First-principles data

Calculations on Sb_Ge in alpha-Ge (charge +1) with PBEsol (remark: the host's gap nearly or wholly closes in this functional) yield a Sb–Ge bond-stretching stiffness for each of the 4 Ge atoms closest to Sb of 6.1 eV/Å².